First-principles data

gaseous triethylantimony (SbEt3), Sb atom (bonded to 3 C), single molecule in vacuum | HSE06 ΔSCF on r2SCAN+rVV10 geometries (remark: its lab check passed, but lacked some of these elements; its calibration, in a metal, may not carry over) | Sb 3d5/2 photoelectron peak position on a vacuum-referenced binding-energy scale calibrated with one experimental line 533.96 eV